[PBEsol] CsHgFCl2 (P21/m): calculated band gap = 2.53 eV
[r2SCAN] triclinic Nb₂AsP (#1): lattice constant a = 3.386 Å, lattice constant b = 6.287 Å, lattice constant c = 6.810 Å
[r2SCAN] Sn2GeSi3N8 (R3m), neutral Si vacancy, 28-atom cell (remark: doubtful): calculated widest gap near the Fermi level = 0.235 eV
[vdW-DF3-opt1] hexagonal Y₃CuAg₂Al₃ (#189): density of states within about 0.4 eV of the Fermi level = 0.561 states/eV per atom
[r2SCAN] cubic Nb₃Sb₂Te₅ (#217), lead-on-antimony substitution (PbSb), 1 in 8: lattice constant a = 9.910 Å, mean distance from the doped site to its 7 nearest neighbours = 3.128 Å, change in volume per atom = 0.458 %
[r2SCAN] trigonal SrCa₂N₂ (11-20) surface (#164), 11.8 Å film: surface energy = 1.10 J/m2
[BEEF-vdW] trigonal ScAgGa (#157), platinum-on-silver substitution (PtAg) (next to 3 Ga and 6 Sc), 1 in 9: substitution energy = -2.32 eV
[LDA] Mg3ZnAl3Ge2 (P-62m), (10-10) surface, 5.8 Å film: work function = 4.08 eV
[PBEsol] SrN (C2/m), (001) surface, 19.9 Å film: density of states within about 0.2 eV of the Fermi level = 0.584 states/eV per atom
[TM] D022 tantalum trialuminide (#139): density of states within about 0.4 eV of the Fermi level = 0.185 states/eV per atom
[r2SCAN] trigonal BaZrNb₂O₈ (10-10) surface (#164), 5.1 Å film: ionization potential = 6.51 eV
[r2SCAN+rVV10] cubic manganese(II) hexafluorotitanate (#225), neutral titanium monovacancy (VTi), 32-atom cell, from the pure elements: formation energy = 12.62 eV
[LDA] Ca₂PdAu, thin film exposing the (010) face, about 9 Å thick (on the ordered crystal's own axes) (remark: doubtful): density of states within about 0.2 eV of the Fermi level = 0.466 states/eV per atom
[LDA] rhombohedral Mg₅Al₉ (#166), silicon-on-aluminum substitution (SiAl) (site 1 of 3), 1 in 36: density of states within about 0.4 eV of the Fermi level = 0.403 states/eV per atom
[HSE06] spinel cadmium indium oxide, cobalt-on-indium substitution (CoIn), 25% Co: calculated widest gap near the Fermi level = 2.775 eV, calculated gap between filled and empty levels = 2.775 eV
[HSE06] tetragonal Ti₂RuAu (1 1 0) surface (#123), 8.6 Å film: density of states within about 0.2 eV of the Fermi level = 0.696 states/eV per atom
[PBEsol] Ti4In, (010) film, about 8 Å thick ({001} on the underlying tetragonal axes), with Sn for the outermost In: mean distance to the nearest neighbour = 2.767 Å, height between the outermost atoms = 6.263 Å, distance from a replaced site to the nearest atom of the rest of the film = 2.953 Å
[r2SCAN+D3(BJ)] HfTaSe2Te2 (P2/m), Lu substituting for Hf, 1 in 4: density of states within about 0.4 eV of the Fermi level = 0.376 states/eV per atom
[r2SCAN] Pd3Se (Cmcm), N substituting for Se, 1 in 8: substitution energy = 2.88 eV
[HSE06] orthorhombic Zr₂AuB₂ (1 1 0) surface (#65), 12.2 Å film: work function = 3.40 eV
[PBEsol] monoclinic FePtMn₃Ni₃ (#6) (remark: doubtful: the cells may differ in a second way, such as a distortion that only some of them made, so their differences needn't come from the stated change): density of states within about 0.4 eV of the Fermi level = 1.213 states/eV per atom, spin polarisation near the Fermi level = 14.30 %, largest spin moment on one atom = 2.984 μB
[PBEsol] tetragonal Zn₅S₂Te₃ (1 0 0) surface (#119), 6.2 Å film (remark: doubtful: the cells may differ in a second way, such as a distortion that only some of them made, so their differences needn't come from the stated change): calculated band gap = 1.33 eV
[PET-OMat-S+D3(BJ) (machine-learned potential)] monoclinic In₅P₃Sb₂ (#5), neutral phosphorus-on-antimony antisite (PSb), 40-atom cell, from the pure elements: formation energy = -0.22 eV
[SevenNet-0 (machine-learned potential)] NaTaO3 (Cmcm), neutral Ta-on-Na antisite (4-fold site), 40-atom cell, from the pure elements: formation energy = 3.85 eV
[TM] InGaSbAlAs4 (I-4) (remark: doubtful: it includes the strain energy of another functional's geometry): formation energy = -0.01 eV/atom
[HSE06] IrRhCoNi (R3m), (11-20) surface, 5.3 Å film (remark: doubtful): work function = 4.48 eV
[LDA] triclinic Ti₈MoSi₃C₃ (#1), close pair: density of states within about 0.4 eV of the Fermi level = 0.563 states/eV per atom
[r2SCAN] rhombohedral Zr₃Pd₄ (#148), lithium-on-palladium substitution (LiPd) (site 2 of 3), 1 in 16: lattice constant a = 12.57 Å, lattice constant c = 5.562 Å, mean distance from the doped site to its 8 nearest neighbours = 2.913 Å, change in volume per atom = 0.345 %
[r2SCAN] hexagonal Ba₅InAl₅ (#187): density of states within about 0.4 eV of the Fermi level = 0.619 states/eV per atom
[HSE06] cubic tricopper germanide (3 1 1) surface (#221), 5.5 Å film: density of states within about 0.2 eV of the Fermi level = 0.252 states/eV per atom
[HSE06] Rb2VCl3F (Immm), (100) surface, 8.4 Å film (remark: not the ground state): mean distance to the nearest neighbour = 2.581 Å, distance between the film's outermost nuclei = 6.656 Å, shortest distance between two atoms = 2.002 Å
[PBEsol] monoclinic CaZnP (#12): volume = 20.5 Å³/atom